We ran PBE0-D3(BJ)//ωB97X-D3(BJ) on gaseous Cu(acac)(thf) (name: (acetylacetonato)(tetrahydrofuran)copper) (remark: not checked against measurements; the double hybrid and the other functionals disagree) and found that its vertical ionization energy is 6.58 eV.